Calculated properties

We ran mBEEF on tetragonal molybdenum iron boride (space group No. 127) and found that its density of states within about 0.2 eV of the Fermi level is 0.449 states/eV per atom, its spin polarisation near the Fermi level is 5.48 % and its largest spin moment on one atom is 2.061 μB.
We ran r2SCAN on Cr6InSi (space group Pm-3) (+2% biaxial strain in the (001) plane, other dimensions held) and found that its density of states within about 0.2 eV of the Fermi level is 0.692 states/eV per atom, its energy relative to the unstrained cell is 12.65 meV/atom and its mean in-plane stress, positive in tension is 7.336 GPa.
When Mn2AgSnS4 (space group I-42m) is calculated with LDA, the density of states within about 0.2 eV of the Fermi level is 0.543 states/eV per atom and the largest spin moment on one atom is 3.557 μB.
We ran PBEsol on φ-AgIn2 (+1% axial strain in the [110] direction) and found that its density of states within about 0.2 eV of the Fermi level is 0.393 states/eV per atom.
We ran AM05 on Ag5Zn3 (space group P2/m) and found that its density of states within about 0.2 eV of the Fermi level is 0.247 states/eV per atom.
When tetragonal TaNi4Al5 (space group No. 123) is calculated with r2SCAN, the density of states within about 0.2 eV of the Fermi level is 0.378 states/eV per atom.
We ran r2SCAN on tetragonal FePd3Ni4 (space group No. 139) and found that its density of states within about 0.2 eV of the Fermi level is 0.732 states/eV per atom, its spin polarisation near the Fermi level is -62.14 %, its shear modulus (Hill average) is 84.43 GPa, its Young's modulus (Hill average) is 221.5 GPa, its elastic constant C11 is 273.8 GPa and its elastic constant C12 is 155.5 GPa.
We ran HSE06+D3(BJ) on monoclinic NbW2S3Te3 (space group No. 8) (ε_biax = +2.4% in the (100) plane) and found that its density of states within about 0.2 eV of the Fermi level is 0.259 states/eV per atom.
We ran rev-vdW-DF2 on tetragonal CeRuBiO (space group No. 129) and found that its density of states within about 0.2 eV of the Fermi level is 2.103 states/eV per atom, its spin polarisation near the Fermi level is 74.87 % and its largest spin moment on one atom is 0.753 μB.
When Nb2W2CN2 (space group Imm2) (on the lattice of Nb2Cr2CN2) is calculated with WC, the density of states within about 0.2 eV of the Fermi level is 0.344 states/eV per atom.
We ran GAM on monoclinic HfTiTe4 (space group No. 10) and found that its density of states within about 0.2 eV of the Fermi level is 0.410 states/eV per atom.
We ran vdW-DF-C09 on Pb2SnZnTe4 (space group P4/mmm) (at 8 GPa) and found that its density of states within about 0.2 eV of the Fermi level is 0.194 states/eV per atom.